Simulation summary

formula, space group, method, remark, formation energy [eV/atom]
NiIn3, Immm, DFT (LDA), doubtful: it includes the strain energy of another functional's geometry, -0.02
BaMgF4, P4/mmm, DFT-PBE, -, -3.46